tetragonal zircon BiVO4 (I41/amd), gap: own, wavelength: 589, thickness: 500 | DFT (r2SCAN) | calculated height of the onset of absorption above the band gap 0.00 eV | calculated Kane energy of the transition across the least direct gap 2.18 eV | refractive index at 589 nm 2.58 | birefringence at 589 nm 0.383 [experiment: BiVO4 (phase not stated): refractive index 2.45 (at 670 nm, mean index)]
Ti(SeO3)2 (P-3) | r²SCAN, of the electrons alone, at long wavelengths | birefringence 0.344 | refractive index 2.119
CaTa2N4 (Pnma) | hybrid DFT (HSE06) | calculated band gap 1.85 eV
Cs2AuBi (Cmcm), temperature: 600, carriers: electrons, doping: 19 | derived from strained cells' stresses (r²SCAN+rVV10) | speed of longitudinal sound 1.8 km/s